| compound | space group | case | functional | remark | result |
|---|---|---|---|---|---|
| HfRu2IrO8 | Pmmm | - | GGA-PBEsol | doubtful: it includes the strain energy of another functional's geometry | formation energy per atom -1.56 eV/atom |
| Cr8Mn15B6 | Fm-3m | - | GGA-PBE | - | net spin moment 0.06 μB/atom |
| Pb2SnTiO6 | Amm2 | - | r²SCAN+rVV10 | - | calculated minimum direct band gap 2.126 eV |
| NbW3Se6Te2 | Pm | uniaxially strained by +1.6% along [010] | PBE+D3(BJ) | - | d_max from Te to its first coordination shell 2.766 angstrom; mean lateral strain ε_lat -0.278 % |